Calculated properties

crystal & case & method & remark & result \\
\hline
hydroxylated α-Al$_2$O$_3$(0001) slab bearing 15.3 bridging OH per square nanometer of surface & band of the O-H stretch of hydrogen-bonded OH bonded to two Al (2 modes per cell) at the reacting site before the step O-H* + Hf(MeCp)2Me(OMe) → O-Hf(MeCp)2(OMe)* + CH4, 1.4 nm² cell & rev-vdW-DF2 & - & mean bond length ⟨r⟩ of the stretching bonds 0.986 angstrom \\
α-cristobalite SiO$_2$(101) with a single-silanol density of 4.9 nm⁻² & band of the Mo-C stretch of C bonded to Mo and O (the lower in wavenumber of 2 such; one mode per cell) at the reacting site after the step Mo(CO)6 → Mo(CO)5* + CO, 1.6 nm² cell & rev-vdW-DF2 & the product may have lower forms & mean bond length ⟨r⟩ of the stretching bonds 2.041 angstrom \\
amorphous HfO$_2$ slab bearing 6.7 F atoms per nm² of surface & band of the antisymmetric Hf-F stretch of F bonded to two Hf (mixed with the skeletal bend at Hf bonded to five F and O; one mode per cell), 1.2 nm² cell & rev-vdW-DF2 & one small patch, and a learned potential made the glass & mean bond length ⟨r⟩ of the stretching bonds 2.126 angstrom \\
clean Ru(0001) surface & band of the symmetric Ru-N stretch of N bonded to two C and two Ru (mixed with the motion of the slab's own bonds; one mode per cell) at the reacting site before the step NMe2* + H* → HNMe2 (earlier: HNMe2 dissociates at a bond to H), 1.0 nm² cell & rev-vdW-DF2 & - & mean bond length ⟨r⟩ of the stretching bonds 2.135 angstrom \\
(2×1)-reconstructed Ge(100) surface with each dimer capped by one OH and one H and all OH on the same side of the row & band of the Hf-N stretch of N bonded to two C and Hf (mixed with the rock of CH3 bonded to C; rock of CH3 bonded to N; the highest in wavenumber of 3 such; one mode per cell) at the reacting site after the step O-H* + Hf(NEtMe)4 → O-Hf(NEtMe)3* + HNEtMe, 1.3 nm² cell & DFT-PBEsol & the product may have lower forms & mean bond length ⟨r⟩ of the stretching bonds 2.016 angstrom \\
hydroxylated bixbyite In$_2$O$_3$(111) surface with 3.4 bridging OH/nm² & band of the O-H stretch of OH bonded to two In (one mode per cell) at the reacting site before the step O-H* + SiMe3(NMe2) → O-SiMe3* + HNMe2, 1.8 nm² cell & rev-vdW-DF2 & - & mean bond length ⟨r⟩ of the stretching bonds 0.973 angstrom \\
clean Si(001)-2×1 & band of the Si-H stretch of SiH bonded to Ge and two Si (one mode per cell) at the reacting site after the step SiH2Cl2(g) → SiHCl2* + H* (at the two atoms of one dimer (bare Si and bare Ge)), 2.4 nm² cell & DFT-PBEsol & the product may have lower forms & mean bond length ⟨r⟩ of the stretching bonds 1.507 angstrom \\
AlN(10$\bar{1}$0) with all Al on-top sites singly occupied by NH$_2$ and all N on-top sites by H & band of the Al-N stretch of NH2 bonded to Al (mixed with the motion of the slab's own bonds; one mode per cell) at the reacting site after the step N-H* + HfCl4 → N-HfCl3* + HCl, 0.9 nm² cell & rev-vdW-DF2 & the product may have lower forms & mean bond length ⟨r⟩ of the stretching bonds 1.834 angstrom \\
(0001)-oriented β-Si$_3$N$_4$ with 6.0 NH$_2$ and 6.0 NH surface species per nm² & band of the C-H stretch of CH2 bonded to C and N (the higher in wavenumber of 2 such; 2 modes per cell) at the reacting site after the step N-H* + Hf(NEtMe)4 → N-Hf(NEtMe)3* + HNEtMe, 1.5 nm² cell & DFT-PBEsol & the product may have lower forms & mean bond length ⟨r⟩ of the stretching bonds 1.105 angstrom \\
hydrogen-terminated Si$_{0.5}$Ge$_{0.5}$(100) (2×1 reconstruction, one hydrogen atom at each end of every dimer) & band of the Mo-Cl stretch of Cl bonded to Mo (mixed with the skeletal bend at Mo bonded to Cl, two O and Si; one mode per cell) at the reacting site after the step Si-H* + MoO2Cl2 → Si-MoO2Cl* + HCl, 1.2 nm² cell & r2SCAN+rVV10 & one random arrangement of the alloy; the product may have lower forms & mean bond length ⟨r⟩ of the stretching bonds 2.269 angstrom; interatomic force constant along the bond axis, from the Cartesian Hessian 15.2 eV/Å²; band composition (share of the assigned motion) 73 % \\
otherwise H-covered 3C-SiC(001)-2×1 & band of the Si-H stretch of SiH bonded to two C and Si (one mode per cell) at the reacting site after the step C2H2(g) → C2H2* (at the two atoms of one dimer (bare Si and bare Si)), 1.5 nm² cell & DFT-PBEsol & the product may have lower forms & mean bond length ⟨r⟩ of the stretching bonds 1.506 angstrom \\
hydroxylated h-La$_2$O$_3$(0001) (10.0 OH nm⁻²) & band of the O-H stretch of hydrogen-bonded OH bonded to three La (one mode per cell), 1.2 nm² cell & r2SCAN+rVV10 & one of several forms of this termination & mean bond length ⟨r⟩ of the stretching bonds 0.992 angstrom; interatomic force constant along the bond axis, from the Cartesian Hessian 34.1 eV/Å²; H···O H-bond distance 1.64 angstrom \\